Calculations on tetragonal RuMoTi (space group P4/nmm) with MS-B86bl (remark: doubtful: it includes the strain energy of another functional's geometry) yield an E_form of -0.3 eV atom⁻¹.

Calculations on tetragonal MnLa2O2 (space group I4/mmm) with PET-OMat-S (machine-learned potential) (remark: not the ground state; doubtful: it relaxed to a cell whose proportions differ from the given one's by over 8%; without LO-TO splitting) yield a highest Γ-point phonon frequency of 387 cm^-1.

Calculations on tetragonal Al5PtCo4 (space group P4/mmm) (+1.12% shear strain between [110] and [001]) with r2SCAN yield a DOS within ~0.2 eV of E_F of 0.290 states/eV per atom, a strain energy per atom of 0.593 meV/atom and a shear component of the stress tensor of 1.455 GPa.

With MACE-MPA-0 (machine-learned potential), we obtain for cubic AgAuMg2 (space group Fm-3m) a mean atomic volume of 18 Å³ per atom.

With HSE06, we obtain for monoclinic ordered Hg0.5Zn0.5SnTe2 (space group C2/m) a DOS within ~0.2 eV of E_F of 0.332 states/eV per atom.

With HSE06, we obtain for trigonal ordered Sr0.5Ca0.5AgGa (space group P-3m1) a mean atomic volume of 24 Å³ per atom.

Calculations on orthorhombic ZnPb7Te8 (space group Pmmm) with HSE06 yield a calculated minimum direct band gap of 1.041 eV.

With HSE06, we obtain for orthorhombic Ni2W (space group Immm) (remark: doubtful: it includes the strain energy of another functional's geometry) an E_form of 0.1 eV atom⁻¹.